TiNiCo4 (F-43m) | r2SCAN (remark: doubtful) | unit-cell edge length a 6.566 Å | density 8.031 g/cc | mean nearest-neighbour distance 2.453 Å
LaAgCdSb$_{2}$ (P3m1) | HSE06 | unit-cell edge length a 4.693 Å | cell parameter along the c axis 7.527 Å | density 6.972 g/cc | mean nearest-neighbour distance 2.927 Å | min. La–1NN distance 3.215 Å | maximum distance from La to its first-shell neighbors 3.992 Å
FrRb$_{2}$Ag$_{3}$Sb$_{2}$ (R-3m) | HSE06 | unit-cell edge length a 6.570 Å | cell parameter along the c axis 23.25 Å | density 5.507 g/cc | mean nearest-neighbour distance 3.168 Å
Hf$_{2}$AsP (R3m) | PBEsol | unit-cell edge length a 3.644 Å | cell parameter along the c axis 19.09 Å | density 10.50 g/cc | mean nearest-neighbour distance 2.588 Å
HgZn3S3Se (R3m) | HSE06 | unit-cell edge length a 3.965 Å | cell parameter along the c axis 39.07 Å | density 5.356 g/cc | mean nearest-neighbour distance 2.376 Å
Ta$_{10}$AgAu (C2/m) | PBEsol | unit-cell edge length a 6.808 Å | cell parameter along the b axis 9.165 Å | cell parameter along the c axis 6.923 Å | density 16.77 g/cc | mean nearest-neighbour distance 2.805 Å | β angle of the conventional unit cell 104.2 °
Cu$_{3}$Ge (Pm-3m) | r2SCAN | unit-cell edge length a 3.673 Å | density 8.819 g/cc | mean nearest-neighbour distance 2.597 Å | d$_{min}$(Cu–any atom) 2.597 Å
Ca$_{4}$ClF$_{7}$ (Pm) | r2SCAN | unit-cell edge length a 6.140 Å | cell parameter along the b axis 3.718 Å | cell parameter along the c axis 8.137 Å | density 2.973 g/cc | mean nearest-neighbour distance 2.292 Å | β angle of the conventional unit cell 98.62 °
2H-WTe$_{2}$, +1.6% uniaxial strain parallel to [0001] | r²SCAN+rVV10 | unit-cell edge length a 3.536 Å | cell parameter along the c axis 14.44 Å | density 9.326 g/cc | mean nearest-neighbour distance 2.723 Å | min. Te–1NN distance 2.723 Å | maximum distance from Te to its first-shell neighbors 2.723 Å; vs experiment: unstrained WTe2 (orthorhombic, Pmn21): density 9.44 g/cm³
B3 BeS, (111) biaxial strain, ε = +1% | r2SCAN | unit-cell edge length a 4.899 Å | density 2.320 g/cc | mean nearest-neighbour distance 2.109 Å | min. Be–1NN distance 2.109 Å | maximum distance from Be to its first-shell neighbors 2.126 Å | ε$_{zz}$ (z normal to the (111) plane) -0.368 %; vs experiment: unstrained BeS (cubic, F-43m): density 2.36 g/cm³ (298 K); unstrained BeS (zincblende, F-43m): a = 4.85 Å (298 K)
Hf$_{3}$ZrS$_{5}$Te$_{3}$ (P3m1) | r²SCAN+D3(BJ) | unit-cell edge length a 3.750 Å | cell parameter along the c axis 25.05 Å | density 6.366 g/cc | mean nearest-neighbour distance 2.631 Å
Sc$_{2}$AsTe (P6$_{3}$/mmc), (0001) biaxial strain, ε = -1% | r2SCAN | unit-cell edge length a 3.937 Å | cell parameter along the c axis 13.45 Å | density 5.380 g/cc | mean nearest-neighbour distance 2.763 Å | min. Te–1NN distance 2.974 Å | maximum distance from Te to its first-shell neighbors 2.974 Å